Simulation summary

Al<sub>2</sub>Cu (I4/mcm), 0.2 at.% excess Cu by RPBE + dilute-defect thermodynamics (remark: the same calculation in r2SCAN missed its lab check on diffusion in compounds) => c-axis effective activation energy for diffusion mediated by Al vacancies at 300 °C, E<sub>f</sub> + E<sub>m</sub> 1.49 eV, c-axis effective activation energy for diffusion mediated by Cu vacancies at 300 °C, E<sub>f</sub> + E<sub>m</sub> 1.85 eV, Arrhenius activation energy of D<sub>c</sub> for the Al antisite-vacancy pair at 300 °C, including defect formation and migration 3.01 eV, effective activation energy for divacancy-mediated diffusion along the c axis at 300 °C (formation + migration) 2.52 eV, Q<sub>eff</sub> (Al interstitial, ∥ c, 300 °C), formation plus migration 2.40 eV, Q<sub>eff</sub> (Cu interstitial, ∥ c, 300 °C), formation plus migration 1.21 eV
Al<sub>3</sub>Ni<sub>2</sub> (P-3m1), 0.2 at.% excess Ni by RPBE + dilute-defect thermodynamics (remark: the same calculation in r2SCAN missed its lab check on diffusion in compounds) => Q<sub>eff</sub> for basal-plane diffusion via Al vacancies at 300 °C, E<sub>f</sub> + E<sub>m</sub> 2.86 eV, Q<sub>eff</sub> for basal-plane diffusion via Ni vacancies at 300 °C, E<sub>f</sub> + E<sub>m</sub> 3.44 eV, Q<sub>eff</sub> (E<sub>f</sub> + E<sub>m</sub>) for diffusion via Ni interstitials, ⊥ c, 300 °C 2.30 eV
ScAl<sub>2</sub> (Fd-3m), 0.2 at.% excess Al by PBEsol + dilute-defect thermodynamics (remark: the same calculation in r2SCAN missed its lab check on diffusion in compounds) => Q<sub>eff</sub> (E<sub>f</sub> + E<sub>m</sub>) for diffusion via Al vacancies at 300 °C 2.45 eV, Q<sub>eff</sub> (E<sub>f</sub> + E<sub>m</sub>) for diffusion via Sc vacancies at 300 °C 2.06 eV, E<sub>a</sub> = E<sub>f</sub> + E<sub>m</sub> for diffusion mediated by Al antisite-vacancy pairs at 300 °C, effective value 2.30 eV, E<sub>a</sub> = E<sub>f</sub> + E<sub>m</sub> for diffusion mediated by Sc antisite-vacancy pairs at 300 °C, effective value 5.33 eV, Q<sub>2V</sub>,eff at 300 °C (E<sub>f</sub>,2V + E<sub>m</sub>,2V) 3.76 eV
Al3Sc (Pm-3m), 0.2 at.% excess Al by PBEsol + dilute-defect thermodynamics (remark: the same calculation in r2SCAN missed its lab check on diffusion in compounds) => Q<sub>eff</sub> (E<sub>f</sub> + E<sub>m</sub>) for diffusion via Al vacancies at 300 °C 2.69 eV, E<sub>a</sub> = E<sub>f</sub> + E<sub>m</sub> for diffusion mediated by Al antisite-vacancy pairs at 300 °C, effective value 3.29 eV, E<sub>a</sub> = E<sub>f</sub> + E<sub>m</sub> for diffusion mediated by Sc antisite-vacancy pairs at 300 °C, effective value 6.08 eV, apparent activation energy for interstitial-mediated diffusion at 300 °C, Sc interstitial, formation plus migration 6.34 eV
Al<sub>3</sub>Ni<sub>5</sub> (Cmmm), 0.2 at.% excess Al, with the a axis shorter than b by PBEsol + dilute-defect thermodynamics (remark: the same calculation in r2SCAN missed its lab check on diffusion in compounds; a lower path may exist) => Q<sub>eff</sub> (E<sub>f</sub> + E<sub>m</sub>) for diffusion via Al vacancies, ∥ a, 300 °C 4.21 eV, Arrhenius activation energy of D<sub>a</sub> for the Al antisite-vacancy pair at 300 °C, including defect formation and migration 3.04 eV, Q<sub>2V</sub>,eff (∥ a, 300 °C), E<sub>f</sub>,2V + E<sub>m</sub>,2V 4.21 eV, Q<sub>eff</sub> (E<sub>f</sub> + E<sub>m</sub>) for diffusion via Al interstitials, ∥ a, 300 °C 4.59 eV
AlMo<sub>3</sub> (Pm-3n), 0.2 at.% excess Al by r2SCAN + dilute-defect thermodynamics (remark: this method missed its lab check on diffusion in compounds) => Q<sub>eff</sub> (E<sub>f</sub> + E<sub>m</sub>) for diffusion via Al vacancies at 300 °C 8.24 eV, Q<sub>eff</sub> (E<sub>f</sub> + E<sub>m</sub>) for diffusion via Mo vacancies at 300 °C 4.44 eV, E<sub>a</sub> = E<sub>f</sub> + E<sub>m</sub> for diffusion mediated by Al antisite-vacancy pairs at 300 °C, effective value 5.60 eV, E<sub>a</sub> = E<sub>f</sub> + E<sub>m</sub> for diffusion mediated by Mo antisite-vacancy pairs at 300 °C, effective value 10.64 eV, apparent activation energy for interstitial-mediated diffusion at 300 °C, Al interstitial, formation plus migration 6.30 eV, apparent activation energy for interstitial-mediated diffusion at 300 °C, Mo interstitial, formation plus migration 8.37 eV
MoAl<sub>5</sub> (R-3c), 0.2 at.% excess Mo by RPBE + dilute-defect thermodynamics (remark: the same calculation in r2SCAN missed its lab check on diffusion in compounds) => Q<sub>eff</sub> for basal-plane diffusion via Al vacancies at 300 °C, E<sub>f</sub> + E<sub>m</sub> 0.86 eV, Arrhenius activation energy of D<sub>⊥c</sub> for the Al antisite-vacancy pair at 300 °C, including defect formation and migration 9.28 eV, Arrhenius activation energy of D<sub>⊥c</sub> for the Mo antisite-vacancy pair at 300 °C, including defect formation and migration 1.92 eV, Q<sub>eff</sub> (E<sub>f</sub> + E<sub>m</sub>) for diffusion via Al interstitials, ⊥ c, 300 °C 4.90 eV
YAl<sub>3</sub> (P6<sub>3</sub>/mmc), 0.2 at.% excess Al by RPBE + dilute-defect thermodynamics (remark: the same calculation in r2SCAN missed its lab check on diffusion in compounds) => Q<sub>eff</sub> for basal-plane diffusion via Al vacancies at 300 °C, E<sub>f</sub> + E<sub>m</sub> 3.60 eV, Arrhenius activation energy of D<sub>⊥c</sub> for the Al antisite-vacancy pair at 300 °C, including defect formation and migration 3.31 eV, Arrhenius activation energy of D<sub>⊥c</sub> for the Y antisite-vacancy pair at 300 °C, including defect formation and migration 7.13 eV, Q<sub>eff</sub> (E<sub>f</sub> + E<sub>m</sub>) for diffusion via Al interstitials, ⊥ c, 300 °C 2.79 eV
Al<sub>3</sub>Pt<sub>2</sub> (P-3m1), 0.2 at.% excess Al by PBEsol + dilute-defect thermodynamics (remark: the same calculation in r2SCAN missed its lab check on diffusion in compounds) => Q<sub>eff</sub> for basal-plane diffusion via Al vacancies at 300 °C, E<sub>f</sub> + E<sub>m</sub> 3.60 eV, Q<sub>eff</sub> for basal-plane diffusion via Pt vacancies at 300 °C, E<sub>f</sub> + E<sub>m</sub> 3.04 eV, Arrhenius activation energy of D<sub>⊥c</sub> for the Pt antisite-vacancy pair at 300 °C, including defect formation and migration 7.70 eV, Q<sub>eff</sub> (E<sub>f</sub> + E<sub>m</sub>) for diffusion via Al interstitials, ⊥ c, 300 °C 1.57 eV, Q<sub>eff</sub> (E<sub>f</sub> + E<sub>m</sub>) for diffusion via Pt interstitials, ⊥ c, 300 °C 4.41 eV
AlZr (Cmcm), 0.2 at.% excess Al by PBEsol + dilute-defect thermodynamics (remark: the same calculation in r2SCAN missed its lab check on diffusion in compounds) => Q<sub>eff</sub> (E<sub>f</sub> + E<sub>m</sub>) for diffusion via Al vacancies, ∥ a, 300 °C 4.69 eV, Q<sub>eff</sub> (E<sub>f</sub> + E<sub>m</sub>) for diffusion via Zr vacancies, ∥ a, 300 °C 3.84 eV, Arrhenius activation energy of D<sub>a</sub> for the Al antisite-vacancy pair at 300 °C, including defect formation and migration 3.68 eV, Arrhenius activation energy of D<sub>a</sub> for the Zr antisite-vacancy pair at 300 °C, including defect formation and migration 6.34 eV, Q<sub>eff</sub> (E<sub>f</sub> + E<sub>m</sub>) for diffusion via Al interstitials, ∥ a, 300 °C 2.32 eV, Q<sub>eff</sub> (E<sub>f</sub> + E<sub>m</sub>) for diffusion via Zr interstitials, ∥ a, 300 °C 4.96 eV
Al3Zr (Pm-3m), 0.2 at.% excess Al by PBEsol + dilute-defect thermodynamics (remark: the same calculation in r2SCAN missed its lab check on diffusion in compounds) => Q<sub>eff</sub> (E<sub>f</sub> + E<sub>m</sub>) for diffusion via Al vacancies at 300 °C 1.90 eV, Q<sub>eff</sub> (E<sub>f</sub> + E<sub>m</sub>) for diffusion via Zr vacancies at 300 °C 3.40 eV, E<sub>a</sub> = E<sub>f</sub> + E<sub>m</sub> for diffusion mediated by Al antisite-vacancy pairs at 300 °C, effective value 3.98 eV, E<sub>a</sub> = E<sub>f</sub> + E<sub>m</sub> for diffusion mediated by Zr antisite-vacancy pairs at 300 °C, effective value 3.83 eV, apparent activation energy for interstitial-mediated diffusion at 300 °C, Al interstitial, formation plus migration 3.33 eV, apparent activation energy for interstitial-mediated diffusion at 300 °C, Zr interstitial, formation plus migration 6.19 eV
AlCu<sub>3</sub> (Pmmn), 0.2 at.% excess Cu, with the a axis shorter than b by PBEsol + dilute-defect thermodynamics (remark: the same calculation in r2SCAN missed its lab check on diffusion in compounds) => Q<sub>eff</sub> (E<sub>f</sub> + E<sub>m</sub>) for diffusion via Al vacancies, ∥ a, 300 °C 2.29 eV, Q<sub>eff</sub> (E<sub>f</sub> + E<sub>m</sub>) for diffusion via Cu vacancies, ∥ a, 300 °C 2.02 eV, Arrhenius activation energy of D<sub>a</sub> for the Cu antisite-vacancy pair at 300 °C, including defect formation and migration 2.08 eV, Q<sub>eff</sub> (E<sub>f</sub> + E<sub>m</sub>) for diffusion via Cu interstitials, ∥ a, 300 °C 3.22 eV